DFT results

Within DFT-HSE06, a stack of amorphous HfO2 and amorphous SiO2 between TiN(001) electrodes with 1.7 more O per nm² (interface 1 (with the amorphous HfO2)) (remark: one small model of the interface; this method failed its lab check) is found to have an electron barrier from the Fermi level to the oxide's CBM of 1.38 eV.